{"compound": "BaSnSi2O6", "space_group": "Cmcm, orthorhombic", "system": "119Sn Mössbauer spectrum", "method": "r2SCAN", "δ(Sn) relative to CaSnO3 or SnO2 [mm/s]": 2.86, "ΔEQ(Sn) [mm/s]": 1.19, "EFG tensor eigenvalue Vzz for Sn [×10²¹ V/m²]": -14.3, "Sn quadrupolar asymmetry parameter ηQ": 0.05}
{"compound": "Ra2N2I", "space_group": "C2/c, monoclinic", "method": "HSE06", "calculated direct band gap [eV]": 0.81}
{"compound": "Tl2AcPuS4", "space_group": "P2/m, monoclinic", "method": "r²SCAN+rVV10", "electron effective mass [mₑ]": 3.90}
{"compound": "HgVBr3", "space_group": "P-1, triclinic", "method": "r²SCAN+U+rVV10", "density of states at the Fermi level with spin-orbit coupling [per eV per atom]": 0.24}
{"compound": "Y2Zr2GaSb", "space_group": "I4mm", "method": "r2SCAN", "nearest-neighbour bond length d(Zr–Ga) [Å]": 2.93, "nearest-neighbour bond length d(Zr–Sb) [Å]": 3.09, "nearest-neighbour bond length d(Y–Ga) [Å]": 3.11}
{"compound": "Ca3Ni2Ge3", "space_group": "Cmcm, orthorhombic", "method": "r2SCAN", "resistivity × MFP, worst axis [×10⁻¹⁶ Ω m²]": 27.6}
{"compound": "Sc2CoRh", "space_group": "P4/mmm, tetragonal", "method": "r2SCAN", "interband imaginary permittivity ε″ at 3 eV": 14, "interband imaginary permittivity ε″ at 5 eV": 13}
{"compound": "IrPt2Sb6", "space_group": "P-31m", "method": "r2SCAN", "formation energy from the elements [eV atom⁻¹]": -0.39}